crystal & space group & case & theory & remark & result \\
\hline
Sn3Ge3Si & P1 & neutral Ge(Sn) defect (site 1 of 6), 42-atom simulation cell & HSE06 & doubtful & density of states within about 0.4 eV of the Fermi level 0.050 states/eV per atom \\
Nb4ZnSi & P4/mcc & neutral V(Nb) defect, 24-atom simulation cell & r²SCAN+D3(BJ) & - & density of states within about 0.4 eV of the Fermi level 0.694 states/eV per atom \\
TaVGe & P4/nmm & - & WC & - & density of states within about 0.4 eV of the Fermi level 0.589 states/eV per atom \\
WTi8CrC10 & C2/m & - & PBEsol & - & density of states within about 0.4 eV of the Fermi level 0.299 states/eV per atom; spin polarisation near the Fermi level 10.64 %; largest spin moment on one atom 0.849 μB \\
Mo5RuIrAl & Pmm2 & neutral V(Mo) defect (site 1 of 3), 32-atom simulation cell & PBEsol & - & density of states within about 0.4 eV of the Fermi level 0.759 states/eV per atom \\
LaZnRhGe2 & I-4m2 & neutral V(Ge) defect, 25-atom simulation cell & SG4 & - & density of states within about 0.4 eV of the Fermi level 0.584 states/eV per atom \\
Ca3Ni2Sn4 & C2/m & - & r2SCAN & - & density of states within about 0.4 eV of the Fermi level 0.505 states/eV per atom \\
CoAl6Si2 & P-62m & Ge(Si) defect, dopant: Ge, 8.33% & optB86b-vdW & - & density of states within about 0.4 eV of the Fermi level 0.262 states/eV per atom \\
TaNi5 & Cmmm & Hf substituting for Ta, 1 in 6 & WC & - & density of states within about 0.4 eV of the Fermi level 0.938 states/eV per atom \\
Mg7In4Sn & P-3m1 & neutral Mg(In) defect (site 1 of 2), 48-atom simulation cell & PBEsol & - & density of states within about 0.4 eV of the Fermi level 0.347 states/eV per atom \\
Ti3MoN2 & C2/m & - & PBEsol & - & density of states within about 0.4 eV of the Fermi level 0.619 states/eV per atom \\
TiCu2Al & Fm-3m & Re substituting for Ti, 1 in 8 & HSE06 & - & density of states within about 0.4 eV of the Fermi level 0.362 states/eV per atom \\